* tetragonal tin monoxide, Cl interstitial: r2SCAN+rVV10 distance from the Cl atom to its nearest neighbour, Sn (charge +1) 2.29 Å
* Σ53 (950)[001] symmetric tilt grain boundary in fcc Al: DFT-r2SCAN shortest Al-Al distance 2.54 Å
* the gas-phase dissociative electron attachment e⁻ + SnCl2(AsH3) → SnCl2⁻ + AsH3: CCSD(T)//ωB97X-D3(BJ) (remark: not checked against measurements) thermochemical threshold energy at 0 K -1.28 eV
* clean tungsten (110) surface, reaction SiH2I2 → SiH2I* + I* at a full inhibitor layer of butanethiol (bound by BuSH → C4H9* + S* + ½ H2; 2.7 per nm²), 1.48 nm² slab cell, gas phase at 10 Pa: transition-state theory on rev-vdW-DF2//r2SCAN+rVV10 (remark: not checked against measurements; from a constrained structure, not a true saddle; other bonds change too; the inhibitors move aside, over an unknown barrier; the top may be a constrained point on the way into the layer; with estimated vibrations) log10 of the reverse rate constant in s⁻¹ (400 °C) -13.8
* W(NtBu)2(NMe2)2 adsorbed on fluorinated α-Al2O3(0001), with 15.3 bridging F per nm², not dissociated, surface concentration 0.73E14 cm-2: HSE06-D3//r2SCAN+rVV10 (remark: not checked against measurements) adsorption energy (negative if bound) -0.91 eV
* the Mo-rich antiphase boundary on (0 0 1) with displacement vector 1/3[0 0 -1] in C11b MoSi2: RPBE (remark: not checked against measurements) antiphase boundary energy (at the chemical potential of elemental Si) 2.008 J/m²
* amorphous oxide with a metal composition of In:Ga:Zn = 1:1:2, O atom (bonded to 4 Zn; 2.79 Å from the defect) at an O vacancy holding one H (charge -1; as H on metal; the missing O was bonded to 1 In, 1 Ga and 2 Zn; nearest metals In at 1.7 Å, In at 2.1 Å, Zn at 2.2 Å, Ga at 2.7 Å and Zn at 3.2 Å): HSE06 on r2SCAN geometries (remark: such values missed their lab check; a learned potential made the glass; metals trap two of the electrons, and in HSE06 such forms are almost never as stable as charge +1; includes a lasting rearrangement of the glass) quadrupole coupling C_Q of ¹⁷O -1.41 MHz
* the aqueous cleavage of the Ge-Si bond of Ge(SiH3)(OH)2-SiH3 (a cluster model of SiGe) by water (helped by ethylenediamine), 3 further explicit waters, etchant at 1 mol/L, associative path: LC-ωPBE-D3(BJ)/SMD//B3LYP-D4 (remark: this method missed its lab check; the change with temperature is unreliable; ωB97M-V's barriers for Ge and SiGe are far above those from measured etch rates) log10 of the Eyring rate per bond in s⁻¹ (80 °C, 1 mol/L of etchant) -3.9
* monoclinic zirconia in P2_1/c, O-site Cl, most stable configuration of each charge state: DD-r2SCAN (remark: not checked against measurements) transition level above valence band (+1/0) 5.33 eV, pressure coefficient of the transition level's height above the valence band (+1/0) 22 meV/GPa, pressure coefficient of the transition level's depth below the conduction band (+1/0) -20 meV/GPa
* freestanding (112)-oriented tetragonal HfO2 (P42/nmc) thin film with a thickness of 8 cation layers, reference cell for hkl: 3.6 × 3.6 × 5.2 Å, O → NH substitutions per face: 3 per 36 Å²: one-shot HSE06 on r2SCAN+rVV10 orbitals and geometries (remark: not checked against measurements; sensitive to the arrangement of H) change in ionisation energy from the bare film (from the bulk band edge, mean of both faces) -0.75 eV
* iPrOH adsorbed on bare Ru(0001), not dissociated, surface concentration 0.99E14 cm-2: rev-vdW-DF2 (remark: the same calculation in r2SCAN+rVV10 missed its lab check) adsorption energy (negative if bound) -0.91 eV
* first intermediate in the aqueous cleavage of the Si-O bond of Si(OH)2F-OSi(OH)3 (a cluster model of SiO2) by HF with acetic acid, 3 further explicit waters, etchant at 1 mol/L, its parts already together, associative path; at this point: adduct: B3LYP-D4/C-PCM Si-O distance (bond to the leaving group) 1.655 Å
* gaseous BF3(PMe3), name: trifluoro(trimethylphosphine)boron: PBE0-D3(BJ)//ωB97X-D3(BJ) (remark: not checked against measurements) vertical ionization energy 10.00 eV, adiabatic ionization energy (the cation is in loosely held pieces) 8.23 eV
* zinc-blende GeSi in F-43m, N on Ge's site, ordered model, neutral, 1 unpaired electron, N relaxed off the site: DFT-HSE06 (remark: from a small supercell, whose images affect the defect strongly) on-site force constant of N (softest direction) 5.3 eV/Å², on-site force constant of N (intermediate direction) 18.5 eV/Å², on-site force constant of N (stiffest direction) 18.5 eV/Å²
* subsurface interstitial P under the Ir(111) surface, 1.7 P atoms/nm², most stable site 2.15 to 4.3 Å deep: rev-vdW-DF2 (remark: a host atom moved far off its site) height of P above the clean surface's top atoms -2.67 Å, distance from P to the nearest Ir 2.19 Å, Bader charge of P 0.44 e
* non-crystalline InGaZnO4, O atom (bonded to 1 In and 2 Ga; 2.99 Å from the defect) at an O vacancy (charge +2; the missing O was bonded to 1 Ga and 3 Zn; nearest metals Zn at 2.1 Å, Zn at 2.6 Å, Zn at 2.7 Å, Ga at 2.9 Å and In at 3.5 Å): HSE06 on r2SCAN geometries (remark: such values missed their lab check; a learned potential made the glass) quadrupole coupling C_Q of ¹⁷O 5.98 MHz
* amorphous SiO2 with 4.1 OH per nm², reaction [C2H2N3]* + MoO2Cl2 → Cl* + [C2H2N3]MoO2Cl at a full inhibitor layer of 1,2,4-triazole (bound by triazole + OH* → C2H2N3* + H2O; 3.4 per nm²), less one molecule per cell,, 1.45 nm² cell, gas at 10 Pa: transition-state theory on r2SCAN+rVV10 (remark: not checked against measurements; one patch of a glass that a learned potential made; the slab has a lower form; with estimated vibrations) log10 of the net rate per site in s⁻¹, ignoring competing reactions (250 °C) -1.9, log10 of the net rate per site in s⁻¹, ignoring competing reactions (400 °C) -1.6, log10 of the net rate per site in s⁻¹, ignoring competing reactions (550 °C) -1.4
* saddle point for the gas-phase Ti(CH3)Cl3 + BH3 → TiHCl3 + BH2CH3 ligand-exchange reaction, S = 0 pathway: ωB97X-D3(BJ) magnitude of the imaginary frequency 100 cm-1, total Hirshfeld charge on the first reactant's atoms 0.04 e
* GeI4(ads) on clean Cu(111), coverage 1.14 per nm², reacted: split into GeI (on Cu) and 3 × I (on Cu), 3 Ge-I bonds opened: vdW-DF2 (remark: the same calculation in r2SCAN+rVV10 missed its lab check) reactive adsorption energy from the gas (negative if exothermic) -3.11 eV
* bixbyite indium oxide, complex of O-site N and O-site N, most stable configuration of each charge state: DFT-HSE06 (remark: the supercell may bias an open shell's anisotropy; a charge isn't stable at this strain; not checked against measurements) transition level above the valence band top at a hydrostatic volume change of +1.5% (+2/+1) 2.565 eV, transition level above the valence band top at +2% biaxial strain in the (001) plane in the most favourable orientation (+2/+1) 2.547 eV
* planar-constrained hexagonal h-Al0.67Sc0.33N with 12.5% of the cations replaced by In, zero pressure, one Al26Sc16In6N48 SQS: HSE06 on r2SCAN+rVV10 geometries (remark: not checked against measurements) highest filled level relative to the wurtzite phase's (aligned at the anions) 1.11 eV, lowest empty level relative to the wurtzite phase's (aligned at the anions) -0.03 eV
* aqueous conversion of [Ta(CHO2)(OH)4(H2O)] (distorted octahedral, singlet, ligand bound by 1 carboxyl O) to [Ta(CHO2)(OH)4] (octahedral, singlet, ligand bound by 2 carboxyl O), balanced by liquid water; ligand, in any protonation state: formate: r2SCAN-D4/SMD//B3LYP-D4 with no outer waters (remark: not checked against measurements) standard Gibbs energy change at 25 °C 17.4 kJ/mol
* CHNH2* dissociation into NH2* and CH* on the Al/Co-terminated CoAl(110) surface: RPBE//rev-vdW-DF2 activation barrier from the adsorbed reactant 0.49 eV
* 4H-silicon carbide, complex of C-site N and a Si vacancy, 4H polytype, charge -1, spin 1, on the hexagonal site of C and the quasi-cubic site of Si, about Cs symmetry, nucleus: C with 3 Si at 1.82 to 1.83 Å, 3.31 Å from the atom with the most spin: r2SCAN on HSE06 geometries (remark: in a test radical the isotropic part was over 25% off the all-electron value) isotropic ¹³C hyperfine coupling a 79.9 MHz, axial ¹³C hyperfine coupling b (A∥ = a + 2b) 21.3 MHz
* cuprite cuprous oxide, complex of O-site Cl and an O vacancy, q = -1: DFT-r2SCAN (remark: such values missed their lab check, which had only other elements) initial-state Cu 2p binding-energy shift from the perfect crystal (one atom 1.1 Å from the defect's centre) -0.55 eV, initial-state Cu 2p binding-energy shift from the perfect crystal (one atom 2.9 Å from the defect's centre) -0.60 eV, initial-state Cu 2p binding-energy shift from the perfect crystal (mean over 2 atoms 3.0 Å from the defect's centre, the lower in value of 2 sorts there) -0.61 eV, initial-state Cu 2p binding-energy shift from the perfect crystal (mean over 2 atoms 3.0 Å from the defect's centre, the higher in value of 2 sorts there) -0.20 eV, initial-state Cu 2p binding-energy shift from the perfect crystal (mean over 2 atoms 3.2 Å from the defect's centre, the lower in value of 2 sorts there) -0.95 eV, initial-state Cu 2p binding-energy shift from the perfect crystal (mean over 2 atoms 3.2 Å from the defect's centre, the higher in value of 2 sorts there) -0.32 eV
* 26-cation-layer free-standing (210) slab of NaCl-type MgO (Fm-3m), zero adsorbate coverage: r2SCAN+rVV10 (remark: not checked against measurements) spacing between cation layers 7 and 8 (counted from the surface, mean of both faces) 0.937 Å, spacing between cation layers 8 and 9 (counted from the surface, mean of both faces) 0.934 Å, spacing between cation layers 9 and 10 (counted from the surface, mean of both faces) 0.938 Å, spacing between cation layers 10 and 11 (counted from the surface, mean of both faces) 0.936 Å, spacing between cation layers 11 and 12 (counted from the surface, mean of both faces) 0.936 Å, spacing between cation layers 12 and 13 (counted from the surface, mean of both faces) 0.936 Å
* gaseous BCl(NMe2)2⁺, doublet, cation of: chlorobis(dimethylamino)borane: ωB97X-D3(BJ) zero-point energy 4.672 eV
* an isolated pair of neutral In and I atoms, lowest electronic state found, head-on collision, by centre-of-mass energy: scalar-relativistic r2SCAN (remark: not checked against measurements) distance of closest approach (at 1 eV) 2.051 Å, distance of closest approach (at 3 eV) 1.967 Å, distance of closest approach (at 10 eV) 1.787 Å, distance of closest approach (at 30 eV) 1.546 Å, distance of closest approach (at 100 eV) 1.252 Å, distance of closest approach (at 300 eV) 1.000 Å
* H⁺ fragment ion production via e⁻ + SeH(NH2) → Se(NH2) + H⁺ + 2e⁻ in the gas phase: ωB97M-V//ωB97X-D3(BJ) (remark: not checked against measurements) thermochemical threshold energy at 0 K 16.22 eV
* H2S on F/H-terminated AlN(10-10) (one F atop every surface Al, one H atop every surface N), not dissociated, surface concentration 1.08E14 cm-2: r2SCAN+rVV10 deformation energy of the surface 0.03 eV, deformation energy of the adsorbate 0.00 eV, interaction energy of the deformed adsorbate and surface -0.50 eV, nonlocal dispersion term of the adsorption energy -0.14 eV, zero-point energy change on adsorption 0.06 eV, highest harmonic wavenumber of the adsorbate 2697 cm-1
* thermal ALD of RhSi on Si-terminated MnP-type RhSi(011) (axes b < a < c) from Rh(acac)(CO)2, then SiH3Cl, doses: 10 Pa for 2 s then 100 Pa for 10 s, with 5 s purges, acac: acetylacetonate: a mean-field microkinetic model on rev-vdW-DF2 (worse than guessing on published processes) (remark: this model missed its lab check; growth from the precursor alone may be false; the precursor already loosens a ligand as it lands; the model has no sink for the precursor's carbon, so any that stays limits growth; some by-products' volatility is assumed; saturation is unsure, as dense layers rebuild the surface; no growth of RhSi, with solid SiO2 favoured; that may be false, as this functional puts deposition too far uphill) net Rh growth per cycle (200 °C) 0.00 atoms/nm², net Si growth per cycle (200 °C) 0.00 atoms/nm², net Rh growth per cycle (300 °C) 0.00 atoms/nm², net Si growth per cycle (300 °C) 0.00 atoms/nm²
* aqueous Si–N cleavage of the Si(NH2)3-NHSiH3 cluster model of SiN_x with water as the reactant and H2SO4 as the promoter, reactants plus 3 explicit H2O, preformed etchant complex conc. 1 M, associative mechanism, alt. to lowest path found: ωB97M-V/SMD//B3LYP-D4 (remark: this method missed its lab check; rough, as a constrained structure stands in for a saddle; ωB97M-V's Si-N barriers are far below those from measured etch rates) Gibbs energy barrier at 25 °C (largest rise from the reactants or any minimum reached first) 50.7 kJ/mol